First-principles data

[LAK on r2SCAN geometries] heavily phosphorus-doped GaN (P63mc, 2.78% of the nitrogen replaced, 1.2×10²¹ dopant atoms/cm³), periodically repeated neutral dopants, lattice constants fixed at the undoped r2SCAN values, no SOC (remark: not checked against measurements): root-mean-square matrix element for electron scattering by dopants, multiplied by the cell volume, at wavevector transfer 0.61 Å⁻¹ and 1.21 eV from the band edge = 23 eV Å³
[DFT (r2SCAN)] R3m InGaZnO4 with Ti substituted for 4% of the Zn atoms (4.9×10²⁰ cm⁻³), crystalline, Ga and Zn in distinct layers, ordered neutral dopants, lattice constants fixed at pristine r2SCAN values, SOC neglected (remark: not checked against measurements): root-mean-square matrix element for electron scattering by dopants, multiplied by the cell volume, at wavevector transfer 0.50 Å⁻¹ and 0.80 eV from the band edge = 33 eV Å³
[LAK on r2SCAN geometries] ZnSe (space group F-43m) doped with 6.9×10²⁰ cm⁻³ Cl occupying 3.12% of the Se sublattice, periodically repeated neutral dopants, lattice constants fixed at the undoped r2SCAN values, no SOC (remark: not checked against measurements): root-mean-square matrix element for electron scattering by dopants, multiplied by the cell volume, at wavevector transfer 0.55 Å⁻¹ and 1.38 eV from the band edge = 56 eV Å³
[DFT (r2SCAN)] Y-substituted ZnO (P63mc, Zn-site dopant fraction 1.39%, dopant density 5.9×10²⁰ cm⁻³), periodically repeated neutral dopants, lattice constants fixed at the undoped r2SCAN values, no SOC (remark: not checked against measurements): root-mean-square matrix element for electron scattering by dopants, multiplied by the cell volume, at wavevector transfer 0.40 Å⁻¹ and 0.54 eV from the band edge = 31 eV Å³
[LAK on r2SCAN geometries] monoclinic β-Ga2O3 (C2/m) with 2.5% of the Ga atoms replaced by Ta (9.5×10²⁰ cm⁻³), periodically repeated neutral dopants, site with 6 O neighbors and point symmetry m, r2SCAN lattice constants of the pristine host, no SOC (remark: not checked against measurements): root-mean-square matrix element for electron scattering by dopants, multiplied by the cell volume, at wavevector transfer 0.67 Å⁻¹ and 1.19 eV from the band edge = 15 eV Å³
[LAK on r2SCAN geometries] R3m InGaZnO4 with Sc substituted for 6.25% of the Zn atoms (7.7×10²⁰ cm⁻³), crystalline, Ga and Zn in distinct layers, ordered neutral dopants, lattice constants fixed at pristine r2SCAN values, SOC neglected (remark: not checked against measurements): root-mean-square matrix element for electron scattering by dopants, multiplied by the cell volume, at wavevector transfer 0.60 Å⁻¹ and 1.09 eV from the band edge = 12 eV Å³
[LAK on r2SCAN geometries] R3m InGaZnO4 with W substituted for 4% of the In atoms (4.9×10²⁰ cm⁻³), layered host with Ga and Zn in separate planes, neutral periodic dopants, undoped r2SCAN lattice kept, Wyckoff site symmetry 3m, no SOC (remark: not checked against measurements; dopant states pin the Fermi level, so the carrier count is an estimate): root-mean-square matrix element for electron scattering by dopants, multiplied by the cell volume, at wavevector transfer 0.50 Å⁻¹ and 0.80 eV from the band edge = 61 eV Å³
[LAK on r2SCAN+rVV10 geometries] Cl-doped 2H-WSe2 (P63/mmc) with 1% of Se sites substituted (3.2×10²⁰ cm⁻³), periodically doped bulk layered solid, neutral dopants, cell held at the pristine r2SCAN+rVV10 size and shape, no spin-orbit interaction (remark: not checked against measurements): root-mean-square matrix element for electron scattering by dopants, multiplied by the cell volume, at wavevector transfer 0.76 Å⁻¹ and 0.01 eV from the band edge = 37 eV Å³